DFT results

crystal; system; theory; remark; Cu 2p3/2 BE (vs. EF, one-point calibration to experiment) [eV]; ΔBE(Cu 2p3/2) vs. the substrate peak [eV]
adsorbate-free Cu(110); "surface Cu atom (bonded to H and 11 Cu; 1.0 Å below the adsorbate-free surface's top heavy atom) beside the adsorbed product of the step N2H4 → NHNH2* + H* (N2H4 dissociates at a bond to H), adsorbed at a surface density of 0.93 × 10¹⁴ per cm²"; RPBE ΔSCF on r2SCAN+rVV10 geometries; the product may have lower forms; 932.73; -0.08